NaGaOSe [P-62m] / r²SCAN / density ρ: 3.25 g/cm³ / decomposition energy ΔE_d (compound minus competing phases): 12 meV/atom / atomization energy per atom: 3.86 eV per atom
ZrCl [R-3m] / r2SCAN+rVV10 / density ρ: 4.66 g/cm³ / atomization energy per atom: 5.23 eV per atom / density of states at the Fermi level: 0.23 per eV per atom
LaOI [P4/nmm] / optB86b-vdW / density ρ: 5.99 g/cm³ / decomposition energy ΔE_d (compound minus competing phases): -221 meV/atom
MgNiAsH [P-6m2] / r²SCAN / density ρ: 5.44 g/cm³ / atomization energy per atom: 3.18 eV per atom / density of states at the Fermi level: 0.258 per eV per atom